Computed values

* AuMoN2 [P63/mmc]: DFT-PBEsol atomic volume 12 Å³ per atom
* Ba5Nb6O18 [P4/mmm]: DFT-r2SCAN γ (most stable face and termination) 0.55 J m-2, work function of the most stable termination of the lowest-energy surface 1.54 eV
* CBTS [P3_121]: DFT-HSE06 atomic volume 23 Å³ per atom
* Ba8V15TcO40(SeO3)8 [Pm]: DFT-r2SCAN calculated band-gap energy 0.3 eV
* Be9Zn3As4Te6 [C222], neutral Te vacancy defect (VTe): DFT-r2SCAN change in net magnetic moment per vacancy 0.00 μ_B
* Hf2GeSi3 [Amm2], (013) surface: DFT-r2SCAN surface energy 1.5 J m-2
* Pb4PtIr3O14 (1 1 0) [C2/m]: DFT-r2SCAN surface energy 1.2 J m-2
* AgRe8Te8Se8Cl31 [P1]: HSE06+D3 calculated Eg^dir 2.14 eV, calculated fundamental gap including spin–orbit effects 2.01 eV, ρ 4.89 g/cm³, signed distance to the hull of all other phases (positive above) 16 meV/atom